Within PBE, a (010) slab of Mo$_2$Nb (space group Fmmm, #69) (11.3 Å film) (remark: doubtful: it includes the strain energy of another functional's geometry) is found to have a γ$_{surf}$ of 2.6 J m⁻².